{"formula": "monoclinic RbLu7Ga6Si2O24", "sg": "C2", "case": "(10-1) surface", "xc": "r2SCAN", "ionisation energy [eV]": 6.24}
{"formula": "orthorhombic cesium titanium oxide (Cs2TiO3)", "sg": "Cmce", "xc": "r2SCAN+U", "magnetic moment [μB per atom]": 0.00}
{"formula": "orthorhombic zinc palladium oxide (ZnPd3O7)", "sg": "Pnma", "case": "temperature: 300", "xc": "r2SCAN", "average LTC at 300 K excluding isotope scattering, from r2SCAN Boltzmann transport calculations [W/m·K]": 28.91, "fractional four-phonon contribution to the inverse lifetime of heat-carrying phonons at 300 K from Boltzmann transport theory at the r2SCAN level [%]": 9.0, "phonon MFP at 50% of cumulative κL at 300 K from the Boltzmann transport equation with r2SCAN [nm]": 75.8}
{"formula": "triclinic Rb3K3BaHfNb6O21", "sg": "P1", "xc": "r2SCAN", "bulk modulus B [GPa]": 120}